Crystal  Space group  Functional  Result
Ti2Ta2Al5Ni  P4mm, #99  LDA  computed energy band gap 0.00 eV
PbNbO3  Pm-3m  r²SCAN+rVV10  formation energy from the elements -2.23 eV/atom